First-principles data

Q: What does ωB97M-V//r2SCAN+rVV10 give for the reaction Zr* + 4 F* + 2 H2(g) → ZrH2F2(g) + 2 HF(g) at the added Zr atom (originally bonded to 6 F) on β-ZrF4(100) with one added ZrF4 unit (1.54 nm² surface cell) (remark: r2SCAN+rVV10 missed its lab check on which materials etch)?
A: The overall reaction energy, normalised to the number of atoms removed is 6.41 eV.

Task: estimate the PBEsol on HSE06 geometries result for the vacancy-Al pair (VN–AlB) in hexagonal boron nitride (at the measured lattice, charge 0, spin 1/2, about C2 symmetry, nucleus: Al with 2 N at 1.79 Å, part of the defect, 2.19 Å from the atom with the most spin).
Answer: quadrupole coupling constant CQ(²⁷Al) 32.2 MHz and N↑ − N↓ in the atom's Voronoi cell 0.136 electrons

Q: What does DFT-PBEsol give for an atomic O adsorbate on the (100)-oriented surface of cubic titanium(III) nitride (TiN) in Fm-3m, no. 225 ((501) vicinal slab, no reconstruction, steps ∥ [010], terraces 10.5 Å across, 1 O/8.4 Å of step, mid-terrace adsorption with 1-fold bonding to terrace Ti) (remark: converged only to about 0.04 eV)?
A: The work-function shift Δφ with respect to the clean surface is 1.08 eV.

Task: estimate the harmonic transition-state theory on r2SCAN+rVV10//rev-vdW-DF2 result for the reaction SiH2I2* → SiHI2* + H* on Si-terminated PtSi(011) (axes b < a < c) precovered with 3.8 CH2CHCH2 per nm² (surface cell area 1.58 nm²) (remark: the same calculation in rev-vdW-DF2 missed its lab check on clean surfaces' barriers; the barrier may be too high, as the path starts above the reactants' lowest state; the layer rearranges into a higher form than its reference, and a lower one may exist).
Answer: base-10 logarithm of the forward reaction rate constant in s⁻¹ at 200 °C 1.5, base-10 logarithm of the forward reaction rate constant in s⁻¹ at 300 °C 3.5, base-10 logarithm of the forward reaction rate constant in s⁻¹ at 400 °C 4.8, log10 of the reverse rate coefficient in s⁻¹ per surface site at 300 °C, for unit coverages of the reacting species -1.4 and log10 of the reactive sticking probability at 300 °C, assuming no blocking by the layer -8.6

Task: estimate the rev-vdW-DF2 result for a 4-atom niobium cluster supported on the bare (10-10) surface of wurtzite ZnO (unreacted adsorbed state) (remark: the same calculation in r2SCAN+rVV10 missed its lab check; rests on an intact structure that is metastable against reacting with the surface; the flat form isn't level).
Answer: energy difference between heaped or upright and flat-lying structures (former minus latter) 0.55 eV

Task: estimate the HSE06 on r2SCAN geometries result for interstitial Ni at the threading screw (c-type) dislocation in AlN in P63mc (Burgers vector [0001], line along [0001], lowest core structure found, one defect per 10.0 Å of line) (remark: the same calculation in r2SCAN missed its lab check in Si).
Answer: binding energy to the dislocation (positive = attractive) at a Fermi level 1.8 eV above the VBM 4.98 eV and binding energy to the dislocation (positive = attractive) at a Fermi level 3.94 eV above the VBM 6.14 eV

Task: estimate the RPBE//rev-vdW-DF2 result for Cu(CH3CH(CH2)CH3) adsorbed on Al/Cu-terminated θ-CuAl2(101) (remark: the same calculation in rev-vdW-DF2 missed its lab check; a bond is so stretched that an adsorbate may be little more than its pieces).
Answer: formation energy E_f with respect to solid copper and gaseous CH4 and H2 3.38 eV

Task: estimate the hybrid DFT (HSE06) result for the Li-Zr pair (Li_i–Zr_Si) in alpha-quartz silicon(IV) oxide (charge 0, spin 1/2, about C2 symmetry, nucleus: O with 2 Si at 1.62 Å, 3.51 Å from the atom with the most spin, mean of 2 alike).
Answer: ¹⁷O isotropic hyperfine coupling constant -1.66 MHz, A_dip(¹⁷O) (A∥ = A_iso + 2A_dip) -0.42 MHz, ¹⁷O nuclear quadrupole coupling e²Qq/h -5.46 MHz, EFG asymmetry (Vxx − Vyy)/Vzz 0.12, N↑ − N↓ in the atom's Voronoi cell 0.006 electrons and local p-channel spin population (PAW-sphere projection) 0.001 electrons

Q: What does RPBE give for diffusion of the interstitial N along the Σ11 (113)[1-10] symmetric tilt grain boundary in L12 Al3Sc (remark: not checked against measurements)?
A: The migration energy along [1-10] is 0.88 eV, the migration energy along [33-2] is 1.40 eV, the lowest activation energy for migration along the boundary minus that in the bulk is -0.03 eV and the migration barrier in the easiest direction minus the bulk's, plus the segregation energy is -0.60 eV.

Q: What does DFT-PBEsol give for tungsten atoms randomly occupying ruthenium lattice sites in hexagonal elemental ruthenium (Ru) in P63/mmc, no. 194 (defect-to-lattice-site ratio 3.1:100)?
A: The r.m.s. atomic displacement √⟨u²⟩ relative to the lattice sites is 0.01 Å and the largest eigenvalue of the strain tensor relative to the volume-matched perfect crystal, in any cell, accurate to within 2 points is 0.1 %.

Task: estimate the DFT (r2SCAN) result for hexagonal Ti2AlN in P63/mmc, no. 194 (MAX phase, tensile loading along [10-10] under uniaxial-stress conditions).
Answer: true tensile stress at 30% strain 24.9 GPa

Q: What does ωB97M-V//ωB97X-D3(BJ) give for the gas-phase dissociation ScCl3(AsH3)⁻ → ScCl2(AsH3)⁻ (as loosely held pieces) + Cl (remark: not checked against measurements)?
A: The D(0 K) is 5.40 eV.